Simulation summary

Calculations on VBrCl2 in P-1 with r²SCAN+U+rVV10 yield a distance between the nearest vanadium and chlorine atoms of 2.35 Å and a distance between the nearest vanadium and bromine atoms of 2.50 Å.